Calculated properties

We ran hybrid DFT (HSE06) on a defect pair of a cadmium-on-gallium substitution and an iron-on-gallium substitution in GaN (charge 0, spin 2, about C1 symmetry, nucleus: Ga with 4 N at 1.93 to 1.95 Å, 3.23 Å from the atom with the most spin) (remark: the isotropic part lacks core polarization) and found that its ⁶⁹Ga isotropic hyperfine coupling is 22.2 MHz and its anisotropic part (A∥ − a_iso)/2 of the ⁶⁹Ga hyperfine interaction is 1.83 MHz.